rev-vdW-DF2//r2SCAN+rVV10 predicts that the reaction Cl* + H* → HCl(g) (recombinative desorption) at two neighbouring rebonded atoms at a step's foot (Si-Cl and Si-H) on 2×1-reconstructed Si(001) with rebonded SB steps and no spectator adsorbates (4.73 nm² supercell) (remark: r2SCAN+rVV10 missed its lab check on barriers; a structure isn't fully relaxed; no saddle was found; other bonds change too; the steps were kept buckled, though a level form with spins is lower in some methods) has an energy barrier of 2.84 eV.
HSE06-D3(BJ)//r2SCAN+rVV10 predicts that the reaction BH3(g) → BH2* + H* (dissociative adsorption; BH2 goes to the Ge atom and H to the Ga atom) at the two atoms of one dimer (bare Ge and bare Ga) on unpassivated, adsorbate-free Ge(001) surface, 2×1 (2.56 nm² supercell) (remark: r2SCAN+rVV10 missed its lab check on barriers) has an E_a from the adsorbed state of 0.74 eV, an energy of the transition state above the separated reactants of -0.75 eV and a reverse barrier of 0.13 eV.
ωB97M-V//r2SCAN+rVV10 gives the reaction O-HfI3* + H2O + H2O → O-HfI2(OH)* + HI + H2O (co-reactant's ligand exchange; following O-H* + HfI4 → O-HfI3* + HI; the grafted Hf is bonded to one O and one OH of the surface) on α-cristobalite SiO2(101) with 4.9 Q3 silanols (single Si-OH) per nm² (1.63 nm² supercell) (remark: r2SCAN+rVV10 missed its lab check on barriers; the saddle covers only part of the step; the saddle may be that of another motion) an E_a from the adsorbed state of 1.15 eV, an energy of the transition state above the separated reactants of -0.63 eV and an overall energy barrier including desorption (largest rise from any state to a later one) of 1.84 eV.
rev-vdW-DF2//r2SCAN+rVV10 gives the etch step *RuO + *O → RuO2(g) (the Ru is an adatom, and takes O from the terrace) on Ru(0001) with 1.0 O per nm² on its terrace (1.01 nm² cell) (remark: not checked against measurements; a higher saddle may lie on the way; a structure isn't fully relaxed; its electronic state is in doubt; the saddle may be that of another motion) a reaction barrier of 0.50 eV and a reverse barrier height referenced to the adsorbed products of 0.10 eV.
ωB97M-V//r2SCAN+rVV10 gives the reaction NH2* + iPrOH → OiPr* + NH3 (iPrOH = isopropanol) on amorphous Si3N4 surface with 4.3 NH2 nm⁻² and 4.3 NH nm⁻² (surface cell area 1.16 nm²) (remark: r2SCAN+rVV10 missed its lab check on barriers; its edge-sharing tetrahedra may be unusually reactive; one patch of a glass that a learned potential made; the slab has a lower form) an activation barrier relative to the adsorbed state of 1.72 eV and a saddle-point energy relative to the isolated reactants of 0.83 eV.
r2SCAN+rVV10 gives the reaction Al-O + H2O → Al-OH + H-O of one molecule with one Al-O bond in amorphous Al2O3 network (single typical site: bond length 1.95 Å, Al under attack with 5 O neighbors, departing O with 3 Al neighbors and angles to the bond of 98° and 121°) (remark: barely checked against measurements; a learned potential made the glass; other bonds change too; probably about 0.2 eV too low, to judge by coupled cluster on molecules; the search is unsure in glasses with a metal; includes the molecule's move from another atom, where it may react more easily) an E_act with respect to the molecule's most favorable state next to the bond of 2.27 eV.
rev-vdW-DF2//r2SCAN+rVV10 gives the reaction F* + H* → HF(g) (recombinative desorption) at the two atoms of one dimer (Si-F and Ge-H) on otherwise clean Si(001)-2×1 (2.36 nm² cell) (remark: r2SCAN+rVV10 missed its lab check on barriers) an energy barrier of 2.17 eV, a reverse activation barrier E_a,r with respect to the adsorbed products of 0.12 eV and an overall energy barrier including desorption (largest rise from any state to a subsequent one) of 2.30 eV.
rev-vdW-DF2//r2SCAN+rVV10 predicts that the etch step CCl4(g) → CCl2 (on 1 O) + 2 Cl (each on 1 Ti) (CCl4 breaking its C-Cl bond) on adsorbate-free rutile-type TiO2(110) (1.15 nm² supercell) (remark: not checked against measurements; sensitive to the slab's thickness; the saddle may be that of another motion) has an E_a from the adsorbed state of 1.08 eV, a ΔE_TS (relative to the separated reactants) of 0.50 eV, a reverse barrier of 2.91 eV and an effective barrier, defined as the largest rise from any state to a later state of 1.08 eV.
RPBE//r2SCAN+rVV10 predicts that the ligand transfer F* + In(CH3)3 → CH3* + InF(CH3)2, which hands CH3 to a top Hf atom (originally bonded to 5 F and 1 O) on am-HfO2 with 6.7 F per nm² of surface (1.19 nm² supercell) (remark: r2SCAN+rVV10 missed its lab check on barriers; a higher saddle may lie on the way; a lower path may exist; one patch of a glass that a learned potential made; the barrier may be largely the molecule's release from another site; the surface is metastable, as it has a lower form) has an E_a from the adsorbed state of 0.57 eV, a ΔE_TS (relative to the separated reactants) of 0.78 eV and a reverse barrier height referenced to the adsorbed products of 0.12 eV.
HSE06-D3(BJ)//r2SCAN+rVV10 gives the reaction BH3(g) → BH2* + H* (dissociative adsorption) at the two atoms of one dimer (bare Si and bare Si) on clean 2×1-reconstructed Si(001) surface with one Ga impurity just beneath the reaction site (2.36 nm² supercell) (remark: r2SCAN+rVV10 missed its lab check on barriers) an E_a from the adsorbed state of 0.12 eV, an energy of the transition state above the separated reactants of -2.04 eV and a reverse barrier of 0.01 eV.
RPBE//r2SCAN+rVV10 predicts that the reaction Zr(NMe2)4 → Zr(NMe2)3* + NMe2* (Zr(NMe2)4 = tetrakis(dimethylamido)zirconium) on bare TiN(100) (1.16 nm² cell) (remark: r2SCAN+rVV10 missed its lab check on barriers; crowded by its periodic images) has an activation barrier relative to the adsorbed state of 1.29 eV and a saddle-point energy relative to the isolated reactants of 1.87 eV.
r2SCAN+rVV10 gives the reaction Ge-H* + InMe3 → Ge-InMe2* + CH4 (ligand exchange on a hydrogen-ended surface) on Ge(100)-(2×1):H, one H per surface dimer atom (1.28 nm² supercell) (remark: not checked against measurements) an E_a from the adsorbed state of 0.84 eV, an energy of the transition state above the separated reactants of 0.27 eV, an E_b,rev referenced to the adsorbed products of 1.93 eV and an overall energy barrier including desorption (largest rise from any state to a later one) of 0.84 eV.
r2SCAN+rVV10 predicts that the reaction Si-O + H2O → Si-OH + H-O of one molecule with one Si-O bond in amorphous Na2Si2O5 (at one 1.63 Å bond picked as typical, with the attacked Si bonded to 4 O, and the leaving O to 2 Si and 1 Na at angles of 117° and 122° to the bond) (remark: barely checked against measurements; a learned potential made the glass; other bonds change too; probably about 0.2 eV too low, to judge by coupled cluster on molecules; the search is unsure in glasses with a metal; the highest of 2 saddles; includes the molecule's move from another atom, where it may react more easily; a higher saddle may lie on the way) has an E_act with respect to the molecule's most favorable state next to the bond of 2.15 eV.
rev-vdW-DF2//r2SCAN+rVV10 gives the ligand transfer F* + SiCl2(CH3)2 → Cl* + SiFCl(CH3)2, which hands Cl to a top Zr atom (originally bonded to 5 F and 3 O) on fluorinated monoclinic ZrO2(-111), with 18.0 F per nm² (1.33 nm² cell) (remark: r2SCAN+rVV10 missed its lab check on barriers; the starting site has a lower form; the surface is metastable, as it has a lower form) an E_a from the adsorbed state of 1.08 eV, a ΔE_TS (relative to the separated reactants) of 0.62 eV and a reverse barrier height referenced to the adsorbed products of 0.90 eV.
r2SCAN+rVV10 gives the reaction [C2H3O2]* + Hf(NMe2)4 → NMe2* + [C2H3O2]Hf(NMe2)3* (Hf(NMe2)4 = tetrakis(dimethylamido)hafnium) at a full inhibitor layer of acetic acid (bound by AcOH + OH* → C2H3O2* + H2O; 4.1 per nm²), less one molecule per cell, on amorphous MoO3 with 4.1 OH per nm² (a model of molybdenum's native oxide) (1.46 nm² cell) (remark: not checked against measurements; from a constrained structure, not a true saddle; its electronic state is in doubt; one patch of a glass that a learned potential made; the reference layer relaxed to a lower form) an activation barrier relative to the adsorbed state of 0.52 eV.